Calculated properties

Calculations on Hf₂S (dihafnium sulfide) (space group P6₃/mmc) with DFT-PBEsol yield an E_form of -1.12 eV atom⁻¹.
With MS-B86bl, we obtain for Pd₄RuTa (space group F-43m) an E_form of 0.12 eV atom⁻¹.
Calculations on PbCr₂MnSe₆ (space group R3) with BLYP (remark: doubtful: it includes the strain energy of another functional's geometry) yield an E_form of -0.40 eV atom⁻¹.
With DFT (r2SCAN), we obtain for MgZr4N5 (space group Immm) an E_form of -1.82 eV atom⁻¹.